First-principles data

crystal  symmetry  method  volume [Å³ per atom]
Cd$_{2}$MgZnTe$_{4}$  P222$_{1}$  GGA-PBEsol  32.3